formula & functional & remark & log10 of the thermal desorption rate constant k$_{des}$ in s⁻¹ at 200 °C & log10 of the thermal desorption rate constant k$_{des}$ in s⁻¹ at 300 °C & log10 of the thermal desorption rate constant k$_{des}$ in s⁻¹ at 400 °C \\
\hline
CH$_3$CHO adspecies on the Al termination of NiAl(100) & detailed balance with unit sticking on rev-vdW-DF2 & this method missed its lab check on binding energies & -7.5 & -3.1 & 0.0 \\
AlH(CH3)I adsorbed on Al/Cu-terminated η2-CuAl(001) (axes b < c < a) & detailed balance with unit sticking on optB88-vdW//rev-vdW-DF2 & the same calculation in rev-vdW-DF2 missed its lab check on binding energies & -5.4 & -1.4 & 1.4 \\